Calculated properties

Calculations on tetragonal Al4Bi2SeS [I-4m2, no. 119] with r2SCAN+D3(BJ) yield a volume of 21.9 Å³ per atom.